{"compound": "orthorhombic Zn₃SeTe₂", "space_group": "C222, No. 21", "method": "GGA-PBEsol", "formation energy per atom [eV per atom]": -0.34}
{"compound": "orthorhombic V₂TiHfSi₄", "space_group": "Pmmm, No. 47", "method": "r2SCAN+SOC", "formation energy per atom [eV per atom]": -0.36}
{"compound": "rhombohedral SrBaF₂", "space_group": "R-3m, No. 166", "method": "GGA-PBEsol", "formation energy per atom [eV per atom]": -2.90}
{"compound": "Ti2Rh2GaAl", "space_group": "P-6m2", "method": "LAK", "remark": "doubtful: it includes the strain energy of another functional's geometry", "formation energy per atom [eV per atom]": -0.75}
{"compound": "rhombohedral GaMn₄V₃", "space_group": "R-3m, No. 166", "method": "MACE-MPA-0 (machine-learned potential)", "formation energy per atom [eV per atom]": -0.31}
{"compound": "monoclinic NbTa₂SbO₁₀", "space_group": "Cm, No. 8", "method": "WC", "remark": "doubtful: it includes the strain energy of another functional's geometry", "formation energy per atom [eV per atom]": -2.44}
{"compound": "tetragonal Fe₇Si", "space_group": "I4/mmm, No. 139", "method": "DFT-LDA", "formation energy per atom [eV per atom]": -0.20}
{"compound": "orthorhombic Ga₃Ca₄Ge", "space_group": "Pmm2, No. 25", "method": "r²SCAN", "formation energy per atom [eV per atom]": -0.61}
{"compound": "tetragonal Au₆PtAg", "space_group": "I4/mmm, No. 139", "method": "r²SCAN", "formation energy per atom [eV per atom]": -0.02}
{"compound": "Pb3Nb2O8", "space_group": "R-3m", "method": "DFT-LDA", "remark": "doubtful: it includes the strain energy of another functional's geometry", "formation energy per atom [eV per atom]": -2.20}
{"compound": "orthorhombic Sn₃Zn₆In₂Sr₄Ge₅", "space_group": "Fmm2, No. 42", "method": "r²SCAN", "formation energy per atom [eV per atom]": -0.37}
{"compound": "Fe8Sn", "space_group": "I4/mmm", "method": "PET-OMat-S (machine-learned potential)", "formation energy per atom [eV per atom]": 0.13}
{"compound": "orthorhombic RhTiP", "space_group": "Pnma, No. 62", "method": "OFR2", "remark": "doubtful: it includes the strain energy of another functional's geometry", "formation energy per atom [eV per atom]": -1.17}
{"compound": "tetragonal ScCuS₂", "space_group": "P-4m2, No. 115", "method": "vdW-DF2", "formation energy per atom [eV per atom]": -1.46}
{"compound": "VO2", "space_group": "Fm-3m", "method": "GGA-PBEsol", "formation energy per atom [eV per atom]": -2.09, "expt.": "V2O4 (P21/c): formation enthalpy = -342 kcal/mol (298 K)"}
{"compound": "Cr5W2", "space_group": "I4/mmm", "method": "PET-OMat-S (machine-learned potential)", "formation energy per atom [eV per atom]": 0.09}
{"compound": "rhombohedral Al₂Au₂C₃", "space_group": "R3m, No. 160", "method": "GGA-PBEsol", "formation energy per atom [eV per atom]": 0.83}
{"compound": "rhombohedral GaIn₆As₇", "space_group": "R3, No. 146", "method": "GGA-PBEsol", "formation energy per atom [eV per atom]": -0.21}
{"compound": "cubic AgFr₂F₆", "space_group": "Fm-3m, No. 225", "method": "r²SCAN", "formation energy per atom [eV per atom]": -1.98}
{"compound": "La2NiGa10", "space_group": "I4/mmm", "method": "MACE-MPA-0 (machine-learned potential)", "formation energy per atom [eV per atom]": -0.51}
{"compound": "rhombohedral Nb₂TaN₃", "space_group": "R32, No. 155", "method": "TM", "formation energy per atom [eV per atom]": -1.28}
{"compound": "orthorhombic MoReSe₄", "space_group": "Cmm2, No. 35", "method": "r²SCAN", "remark": "doubtful: it includes the strain energy of another functional's geometry", "formation energy per atom [eV per atom]": -0.46}
{"compound": "monoclinic SnSrSb₂O₈", "space_group": "C2/m, No. 12", "method": "r2SCAN-L", "remark": "doubtful: it includes the strain energy of another functional's geometry", "formation energy per atom [eV per atom]": -1.71}
{"compound": "monoclinic SnMg₂O₄", "space_group": "C2/m, No. 12", "method": "RPA@r2SCAN", "formation energy per atom [eV per atom]": -2.50}
{"compound": "tetragonal Ga₅InFe₂Ti₈", "space_group": "I4/mmm, No. 139", "method": "r2SCAN+rVV10", "formation energy per atom [eV per atom]": -0.38}
{"compound": "orthorhombic AlCu₂Ag₂", "space_group": "Imm2, No. 44", "method": "AM05", "remark": "doubtful: it includes the strain energy of another functional's geometry", "formation energy per atom [eV per atom]": -0.03}
{"compound": "SrBF5", "space_group": "Pmn21", "method": "GGA-PBEsol", "formation energy per atom [eV per atom]": -3.37}
{"compound": "W2NiAl3", "space_group": "R-3m", "method": "SevenNet-0 (machine-learned potential)", "formation energy per atom [eV per atom]": -0.25}
{"compound": "tetragonal Cu₃Cr", "space_group": "I4/mmm, No. 139", "method": "HSE", "formation energy per atom [eV per atom]": 0.08}
{"compound": "tetragonal PtTa₇", "space_group": "I4/mmm, No. 139", "method": "MACE-MPA-0 (machine-learned potential)", "formation energy per atom [eV per atom]": -0.17}
{"compound": "hexagonal La₂RbTlO₄", "space_group": "P-6m2, No. 187", "method": "MACE-MPA-0 (machine-learned potential)", "formation energy per atom [eV per atom]": -2.58}
{"compound": "rhombohedral NbHf₄C₃N₂", "space_group": "R-3m, No. 166", "method": "r²SCAN", "formation energy per atom [eV per atom]": -1.48}